According to DFT-r2SCAN, LaNiCuGa (space group R3m) has a σ_abs/V for a small spherical nanoparticle in water at λ = 400–700 nm of 22 μm²/μm³ and a σ_abs/V for a small spherical nanoparticle in water at λ = 700–1350 nm of 5.4 μm²/μm³.